Mo2CSi(11-20) surface (P-6m2) (4.4 Å slab) was studied in HISS, where its density of states N(E) averaged over approximately EF ± 0.2 eV equals 0.483 states/eV per atom.
La5RuSe4(100) surface (I4/m) (9.5 Å slab) was studied in PBEsol, where its density of states N(E) averaged over approximately EF ± 0.2 eV equals 0.668 states/eV per atom.
Within PBEsol, TaFe4Al3 (P4/mmm) is found to have a density of states N(E) averaged over approximately EF ± 0.2 eV of 0.700 states/eV per atom, a spin polarization around the Fermi energy of -63.55 %, a shear modulus (VRH average) of 119.8 GPa, an aggregate Young's modulus Y (VRH) of 300.7 GPa, a C11 of 353.3 GPa and a C12 of 132.0 GPa.
Within rev-vdW-DF2, Ti2Zn5Si(100) surface (Pbam) (8.2 Å slab) is found to have a density of states N(E) averaged over approximately EF ± 0.2 eV of 0.668 states/eV per atom.
Within PBEsol, Ru2CoCu (P-6m2) is found to have a density of states N(E) averaged over approximately EF ± 0.2 eV of 1.096 states/eV per atom, a Fermi-surface average of vF of 3.127 10⁵ m/s, a spin polarization around the Fermi energy of 20.90 %, a shear modulus (VRH average) of 107.7 GPa, an aggregate Young's modulus Y (VRH) of 284.0 GPa and a C11 of 457.9 GPa.
The (001) surface of AuO (C2/c) (10.2 Å film) was studied in HSE06, where its density of states N(E) averaged over approximately EF ± 0.2 eV equals 0.561 states/eV per atom.
Within HSE06, Zr5RuFe4 (P4/mmm) is found to have a density of states N(E) averaged over approximately EF ± 0.2 eV of 0.524 states/eV per atom, a spin polarization around the Fermi energy of -23.36 % and a maximum spin magnetic moment on a single atom of 2.433 μ_B.
Within r²SCAN+rVV10, ZrFeSb(10-10) surface (P6_3mc) (11.2 Å slab) is found to have a density of states N(E) averaged over approximately EF ± 0.2 eV of 0.457 states/eV per atom, a spin polarization around the Fermi energy of -26.55 % and a maximum spin magnetic moment on a single atom of 3.029 μ_B.
Within PBEsol, the (001) surface of Ti2TaNb3 (P-1) (13.8 Å film) is found to have a density of states N(E) averaged over approximately EF ± 0.2 eV of 1.516 states/eV per atom.
Within PBEsol, YRh2B2C (I4/mmm) is found to have a density of states N(E) averaged over approximately EF ± 0.2 eV of 0.339 states/eV per atom.
MoRh2Zn(110) surface (P4/mmm) (7.9 Å slab) was studied in r2SCAN, where its density of states N(E) averaged over approximately EF ± 0.2 eV equals 0.719 states/eV per atom.
YbFe2Ge2(100) surface (I4/mmm) (7.7 Å slab) was studied in HISS, where its density of states N(E) averaged over approximately EF ± 0.2 eV equals 0.283 states/eV per atom and its spin polarization around the Fermi energy equals 8.78 %.